First-principles data

Compound & Symmetry & Case & Method & Remark & Electron work function [eV] \\
\hline
TaRu & - & film with its surfaces parallel to the (010) planes, approximately 10 Å thick, with Ni on the outermost Ru sites & HSE12s & - & 5.04 \\
RuS & - & nanosheet & HISS & doubtful & 4.93 \\
MgZrZn2 (110) & Fm-3m, #225 & slab thickness = 11.5 Å & GAM & - & 4.16 \\
WAs2 & Cmc21 & (010) surface, 5.9 Å film & DFT-r2SCAN & - & 5.04 \\